According to PBEsol, Cd replacing Mn (next to 4 Nb and 4 Ti) in Ti3NbMn4 (Pmmm, #47) (25% Cd) (remark: doubtful: the average over energy may be far from the value at the Fermi level itself, and can even change the other way) has a density of states within about 0.4 eV of the Fermi level of 0.874 states/eV per atom. At the PBEsol level, the TlMnVCl6 (11-20) surface (P312, #149) (6.3 Å film) shows a largest spin moment on one atom of 4.245 μB. At the HSE06 level, the Hg3SSe2 (1 0 0) surface (Cmc2_1, #36) (12.8 Å film) shows an ionization energy of 5.94 eV. At the r2SCAN level, Mn2RuC6N6 (P-31m, #162) shows a lattice constant a of 6.022 Å and a lattice constant c of 6.743 Å. According to PBEsol+DMFT, L21 Co2FeAl has a largest lasting moment of a d shell in the paramagnet of 2.545 μB and a largest instantaneous moment of a d shell of 2.762 μB. According to r²SCAN+rVV10, a 2D form of FeNiTe (P-3m1, #164) (1 layer) (remark: doubtful: differences from other cells or methods may come from unequal k-meshes, smearings or other settings) has a largest spin moment on one atom of 2.949 μB. At the r²SCAN+rVV10 level, the Ni3Sn2Sb (1 1 0) surface (Cmcm, #63) (5.9 Å film) shows a work function of 4.54 eV. At the r²SCAN+SOC level, ordered Hf2.5Zr0.5AlC (Amm2, #38) (remark: doubtful: it includes the strain energy of another functional's geometry) shows a formation energy of -0.71 eV per atom. At the mTASK level, a 2D form of CdCl2-type cobaltous chloride (1 layer) shows an ionization energy of 6.71 eV. According to HSE06, CaAg2Ga (Pnma, #62) has a theoretical band gap of 0.00 eV. According to EAM (force field), MoNiCu (P-6m2, #187) (remark: without LO-TO splitting) has a highest zone-center phonon of 246 cm⁻¹. According to PBEsol, Zn replacing Co in full-Heusler FeCo2Ge (1 in 16) has a density of states within about 0.4 eV of the Fermi level of 1.056 states/eV per atom, a net spin moment of the cell of 42.24 μB and a largest spin moment on one atom of 2.764 μB.